Formula & Space group & Method & Largest lasting moment of a d shell in the paramagnet [μB] & Largest instantaneous moment of a d shell [μB] & Mass enhancement of the quasiparticles \\
\hline
AgNi & R-3m, no. 166 & PBEsol+DMFT & 0.414 & 1.032 & 2.926 \\